DFT results

CaAuGa (space group No. 44) was studied in r²SCAN, where its NN Au–Ga separation equals 2.62 angstrom, its NN Ca–Au separation equals 3.08 angstrom and its NN Ca–Ga separation equals 3.10 angstrom.
Within r²SCAN, CePrN₂ (space group No. 166) is found to have a net moment μ_net not counting the praseodymium 4f electrons of 0.00 μB per formula unit.